Simulation summary

Task: estimate the r²SCAN+SOC result for FePt2Ni in P4/mmm (-2.25% uniaxial strain along [001]).
Answer: net magnetic moment 1.27 μB/atom